Q: What does r²SCAN give for a Zn atom (bonded to 4 O; 3.14 Å from the defect) at an O vacancy holding one H (charge +1; as H on metal; the missing O was bonded to 2 In and 2 Zn; nearest metals In at 2.0 Å, Zn at 2.2 Å, Zn at 2.2 Å, In at 2.6 Å and Zn at 3.2 Å) in non-crystalline InGaZnO4 (remark: such values missed their lab check; a learned potential made the glass)?
A: The ⁶⁷Zn quadrupole coupling constant (C_Q) is 23.5 MHz and the quadrupole asymmetry parameter η is 0.42.